At the PBEsol on r2SCAN+rVV10 geometries level, a free-standing (111) film of 5 cation layers cut from polar orthorhombic (Pca21) HfO2 (polar axis c, with 1 × (O replaced by 2 F) on each face per 45 Å² cell) (remark: not checked against measurements; includes the effect of the field from its faces' net charge) shows an excess energy per surface area (mean of both faces, relative to the crystal and free HF and H2O at 0 K) of 0.640 J/m², an energy relative to the bulk monoclinic (P21/c) phase and free HF and H2O at 0 K of 239.5 meV per cation and an energy change from the bare film (per O replaced by 2 F, taking up HF and giving off H2O, negative if favorable) of -2.192 eV.
At the r2SCAN on r2SCAN+rVV10 geometries level, a free-standing (100) slab of tetragonal (P42/nmc) ZrO₂ with 4 cation layers (indices defined for lattice constants 3.6, 3.6, 5.2 Å, nothing adsorbed) (remark: not checked against measurements; the film left that phase as it relaxed, and what it became depends on the search) shows an excess energy per surface area (mean of both faces, relative to the crystal) of 1.201 J/m², an energy relative to the bulk monoclinic (P21/c) phase of 781.0 meV per cation and a magnitude of the difference between its faces' vacuum levels of 0.00 eV.
At the one-shot HSE06 on r2SCAN+rVV10 orbitals and geometries level, a free-standing (011) slab of polar orthorhombic (Pca21) Hf₀.₅Zr₀.₅O₂ with 8 cation layers (P ∥ c, alternating Hf/Zr planes, 3 NH₃(ads)/37 Å² on each face) (remark: not checked against measurements; includes the effect of the field from its faces' net charge) shows an excess energy per surface area (mean of both faces, relative to the crystal and free NH3 at 0 K) of 0.561 J/m² and an energy relative to the bulk monoclinic (P21/c) phase and free NH3 at 0 K of 230.2 meV per cation.
At the one-shot HSE06 on r2SCAN+rVV10 orbitals and geometries level, an isolated Al₂O₃(001) slab of 6 cation layers built from the θ phase (C2/m) (indexing cell: 11.8 × 2.9 × 5.6 Å, in-plane lattice: relaxed, reference area: as cut, surfaces: bare) (remark: not checked against measurements; the film left that phase as it relaxed, and what it became depends on the search) shows an excess energy per surface area (mean of both faces, relative to the crystal) of 1.853 J/m² and an energy relative to the bulk α (corundum, R-3c) phase of 374.5 meV per cation.
According to r2SCAN on r2SCAN+rVV10 geometries, a freestanding AlN thin film with (0001) orientation and 2 cation layers derived from the wurtzite structure (P63mc) (2×2 cell, with 1 × (N³⁻ added on the positive face and N³⁻ taken off on the negative face) per 33 Å² cell, faces named by its polarization as cut) (remark: not checked against measurements; unsure, as the film's gap is nearly or fully closed in r2SCAN+rVV10; the film left that phase as it relaxed, and what it became depends on the search; the phase may yet survive in DFT) has an excess energy per surface area (mean of both faces, relative to the crystal) of 3.249 J/m², an energy relative to the bulk wurtzite (P63mc) phase of 1689.6 meV per cation and a vacuum level at the polarization's positive face minus that at its negative face of 0.50 eV.
At the LDA on r2SCAN+rVV10 geometries level, a freestanding ZnO thin film with (10-10) orientation and 2 cation layers derived from the wurtzite structure (P63mc) (before adsorption) (remark: not checked against measurements; the film left that phase as it relaxed, and what it became depends on the search) shows an excess energy per surface area (mean of both faces, relative to the crystal) of 1.029 J/m², an energy relative to the bulk wurtzite (P63mc) phase of 539.5 meV per cation and a magnitude of the difference between its faces' vacuum levels of 0.00 eV.
According to PBEsol on r2SCAN+rVV10 geometries, a free-standing (0001) film of 6 cation layers cut from wurtzite (P63mc) GaN (bare) (remark: not checked against measurements; unsure, as the film's gap is nearly or fully closed in r2SCAN+rVV10; includes the effect of the field from its faces' net charge) has an excess energy per surface area (mean of both faces, relative to the crystal) of 3.084 J/m² and an energy relative to the bulk wurtzite (P63mc) phase of 563.6 meV per cation.